Simulation summary

| crystal | space group | method | result |
|---|---|---|---|
| lutetium oxyfluoride | P2_1/c | r2SCAN | Bader volume averaged over Lu sites 11.8 Å^3; Bader volume averaged over O sites 13.8 Å^3; Bader volume averaged over F sites 14.2 Å^3 |
| GeN2I2 | C2/m | r²SCAN+rVV10 | Bader volume averaged over Ge sites 19.1 Å^3; Bader volume averaged over N sites 19.7 Å^3; Bader volume averaged over I sites 45.3 Å^3 |
| IrPt | R-3m | r2SCAN | Bader volume averaged over Ir sites 14.3 Å^3; Bader volume averaged over Pt sites 15.2 Å^3 |
| ThMo6S8 | R-3 | r2SCAN | Bader volume averaged over Th sites 21.2 Å^3; Bader volume averaged over Mo sites 13.3 Å^3; Bader volume averaged over S sites 21.8 Å^3 |
| ScNbCr4 | F-43m | r2SCAN | Bader volume averaged over Sc sites 10.5 Å^3; Bader volume averaged over Nb sites 17.9 Å^3; Bader volume averaged over Cr sites 15.3 Å^3 |
| V2(PO4)(P2O7) | P-1 | r²SCAN+U | Bader volume averaged over V sites 7.4 Å^3; Bader volume averaged over P sites 2.8 Å^3; Bader volume averaged over O sites 15.0 Å^3 |
| SrGdAuTe2Se | Cmcm | r²SCAN+rVV10 | Bader volume averaged over Sr sites 20.0 Å^3; Bader volume averaged over Gd sites 17.9 Å^3; Bader volume averaged over Au sites 25.0 Å^3; Bader volume averaged over Te sites 39.2 Å^3; Bader volume averaged over Se sites 29.3 Å^3 |
| MgRh2Al3 | Cmcm | r2SCAN | Bader volume averaged over Mg sites 7.2 Å^3; Bader volume averaged over Rh sites 34.1 Å^3; Bader volume averaged over Al sites 9.6 Å^3 |
| K3Sn5Cl3F10 | Cmcm | r²SCAN+rVV10 | Bader volume averaged over K sites 18.6 Å^3; Bader volume averaged over Sn sites 22.8 Å^3; Bader volume averaged over Cl sites 31.2 Å^3; Bader volume averaged over F sites 14.7 Å^3 |
| Ba2Ir4Sn5 | Cmcm | r2SCAN | Bader volume averaged over Ba sites 27.6 Å^3; Bader volume averaged over Ir sites 25.0 Å^3; Bader volume averaged over Sn sites 22.6 Å^3 |
| CsDyMnCl6 | P312 | r²SCAN+U+rVV10 | Bader volume averaged over Cs sites 39.1 Å^3; Bader volume averaged over Dy sites 15.1 Å^3; Bader volume averaged over Mn sites 11.3 Å^3; Bader volume averaged over Cl sites 33.7 Å^3 |
| CaAgZn5 | Pnma | r2SCAN | Bader volume averaged over Ca sites 13.6 Å^3; Bader volume averaged over Ag sites 21.7 Å^3; Bader volume averaged over Zn sites 16.3 Å^3 |